First-principles data

a-InGaZnO₄ (cooling rate 3 K/ps), In atom (bonded to 5 O; to 6 O without the defect; 3.93 Å from the defect) at an O vacancy holding two H (charge 0; as two H on metals; the missing O was bonded to 1 In, 1 Ga and 1 Zn; nearest metals Zn at 2.1 Å, In at 2.1 Å, Zn at 2.7 Å, Ga at 3.0 Å and Ga at 3.1 Å) | HSE06 on r²SCAN geometries (remark: such values missed their lab check, which had only other elements; a learned potential made the glass; the sign means little, as η is near 1) | C_Q(¹¹⁵In) -314 MHz